{"compound": "monoclinic LaPd₂In₂", "space_group": "P2₁/m", "method": "MS2", "density [g/cm³]": 9.17, "states at Fermi level [per eV per atom]": 0.44}
{"compound": "monoclinic Hg₂ZnSe₃", "space_group": "Cc", "system": "Al interstitial defect (Alᵢ)", "method": "r2SCAN+rVV10", "remark": "with the framework broken", "binding energy of one added Al atom [eV]": -0.42}
{"compound": "cubic V₃Ga₂N(110) surface", "space_group": "P4₁32", "method": "DFT-r2SCAN", "surface energy [J/m2]": 1.9}
{"compound": "chalcopyrite CuInSe₂", "space_group": "I4̄2d", "system": "neutral Cu vacancy (V_Cu), in the copper-rich limit", "method": "DFT-r2SCAN", "defect formation energy [eV]": 0.4}